First-principles data

compound & symmetry & functional & remark & Debye mean of the sound speeds [km/s] & highest sound speed in any direction [km/s] & lowest sound speed in any direction [km/s] & acoustic impedance of a polycrystal [MRayl] & least lattice thermal conductivity at 300 K by Cahill's model [W/(m K)] \\
\hline
anti-K2NiF4-type Br$_{2}$K$_{4}$O & - & r2SCAN+rVV10 & - & 2.11 & 4.12 & 1.47 & 9.2 & 0.41 \\
Cs$_{2}$NiSb$_{2}$ & Cmcm & r2SCAN+rVV10 & - & 1.50 & 2.83 & 1.10 & 12.8 & 0.26 \\
B$_{3}$CNb$_{5}$ & Cmcm & DFT-r2SCAN & metallic, and in good metals electrons carry most of the heat & 4.76 & 8.34 & 3.62 & 58.2 & 1.32 \\
ILaN$_{2}$Th & I4mm & r2SCAN+rVV10 & - & 1.91 & 4.76 & 1.21 & 25.1 & 0.47 \\